tetragonal In₂Sr₅Ge (I4/mcm, tetragonal) / r2SCAN / magnetization: 0.064 T / spin polarization P at the Fermi energy: 12 %
monoclinic IrNiCe₂ (P2₁/m, monoclinic) / r2SCAN / magnetization: 0.11 T / spin polarization P at the Fermi energy: 43 %